{"compound": "TiVO3", "space_group": "R-3", "system": "(01-15) surface", "method": "r2SCAN+U", "surface energy [J/m²]": 1.50}
{"compound": "Ta5Sb2As", "space_group": "I4/mcm", "method": "r2SCAN+rVV10", "formation energy [eV per atom]": -0.10}
{"compound": "Sc2HfS5", "space_group": "C2/m", "system": "temperature: 300, mass of: Sc, mass: 175.0", "method": "Boltzmann equation in r2SCAN+rVV10, with Sc's mass set to 175", "share of the lattice thermal conductivity that is tunnelling between modes at 300 K by the Boltzmann equation in r2SCAN, with one element's mass changed [%]": 2.00, "share of the heat-carrying phonons' scattering that is by four-phonon collisions at 300 K by the Boltzmann equation in r2SCAN, with one element's mass changed [%]": 7.0, "free path beyond which half of the heat is carried at 300 K by the Boltzmann equation in r2SCAN, with one element's mass changed [nm]": 70.5, "lattice thermal conductivity along a at 300 K by the Boltzmann equation in r2SCAN, with one element's mass changed [W/(m K)]": 2.87, "lattice thermal conductivity along b at 300 K by the Boltzmann equation in r2SCAN, with one element's mass changed [W/(m K)]": 8.26, "lattice thermal conductivity along c at 300 K by the Boltzmann equation in r2SCAN, with one element's mass changed [W/(m K)]": 5.86}
{"compound": "hexagonal MoV3N4", "space_group": "#194", "system": "(10-18) surface", "method": "r2SCAN", "work function [eV]": 3.68}
{"compound": "cubic In3Rh3Ge4", "space_group": "#229", "system": "spin-orbit: if heavy", "method": "r2SCAN", "resistivity at 300 K of a square wire 8 nm wide in r2SCAN, with any correction for spin-orbit coupling [μΩ cm]": 62.0}
{"compound": "rhombohedral Fe2BeZnSi2O8", "space_group": "#146", "method": "r2SCAN+U", "net magnetic moment [μB per atom]": 0.00}
{"compound": "AgHgCdInS4", "space_group": "Pc", "method": "r2SCAN+rVV10", "density [g/cm³]": 5.56, "energy above competing phases [meV/atom]": 18, "cohesive energy [eV/atom]": 3.05}
{"compound": "BaMgO2", "space_group": "P3121", "method": "HSE06", "calculated band gap [eV]": 4.71}
{"compound": "orthorhombic BiNdTeO6", "space_group": "#19", "method": "r2SCAN", "remark": "4f moments left out", "net magnetic moment [μB per atom]": 0.00}
{"compound": "trigonal AlMg8O", "space_group": "#156", "method": "r2SCAN", "formation energy [eV per atom]": -0.49}
{"compound": "NH4LiZnBr4", "space_group": "Pna21", "method": "r2SCAN", "electrons' distance to the next band at their edge [eV]": 0.99, "holes' least distance to the next band, among the states near their edge [eV]": 0.00, "hole mass in the lightest direction [mₑ]": 2.40, "hole mass in the heaviest direction [mₑ]": 10.9, "distance from the holes' edge to the other spin's [eV]": 0.00, "holes' distance to the next band at their edge [eV]": 0.03}
{"compound": "orthorhombic AlMg2SbN4", "space_group": "#31", "method": "r2SCAN", "density [g/cm³]": 4.20, "energy above competing phases [meV/atom]": 20, "cohesive energy [eV/atom]": 4.39}
{"compound": "monoclinic Fe2TiO5 (ferric titanate)", "space_group": "#9", "method": "r2SCAN+U, with HSE06's ε∞", "highest vibration at Γ, with the longitudinal shift [cm⁻¹]": 842, "largest principal refractive index": 2.41}
{"compound": "Mg2TiTaO6", "space_group": "P1", "method": "r2SCAN+U", "volume [Å³ per atom]": 10.8}
{"compound": "Tl4BaTe3", "space_group": "I4/mcm", "method": "r2SCAN+rVV10", "density [g/cm³]": 7.99, "energy above competing phases [meV/atom]": 19, "cohesive energy [eV/atom]": 3.16}
{"compound": "hexagonal CoPbGeO4", "space_group": "#173", "method": "r2SCAN+U", "shear modulus [GPa]": 23, "Young's modulus [GPa]": 59}